As_Ga substitutional defect near the HfO2/GaAs(110) interface, site 1.1 Å inside GaAs from interface 2, where the lower (110) face of GaAs meets HfO2, with 3 As and 1 O nearest neighbours
functional: TASK
remark: one site in one model; the same calculation in HSE06 missed its lab check
effective correlation energy U (charge +1): -0.44 eV

As on Ga's site near the interface of Al2O3 on cation-terminated In0.5Ga0.5As(001), 0.6 Å into the In0.5Ga0.5As from interface 1, the upper cation-terminated (001) face of In0.5Ga0.5As against Al2O3, at a site bonded to 2 As + 2 O
functional: r2SCAN
remark: one site in one model; not converged with the cell's size; the same calculation in HSE06 missed its lab check
effective correlation energy U (charge +1): -0.22 eV
effective correlation energy U (charge 0): 1.41 eV

Hf on Si's site near the interface of monoclinic HfO2(001) on amorphous SiO2, 1.6 Å into the amorphous SiO2 from interface 2, at a site bonded to 4 O
functional: HSE06
remark: one site in one model; includes a wider rearrangement of the stack; not converged with the cell's size; this method missed its lab check
effective correlation energy U (charge -1): 0.07 eV